{"compound": "Mg substituting for Cu at the (211) twin boundary in θ-CuAl2", "system": "Cu substitutional site, 0.5 Å off the boundary plane, 1 solute/0.74 nm²", "method": "r²SCAN", "remark": "not checked against measurements; a lower, rearranged form isn't counted", "bulk-to-segregation-site energy difference for the solute, substitutional in bulk CuAl2 as reference (negative = exothermic segregation) [eV]": -0.16}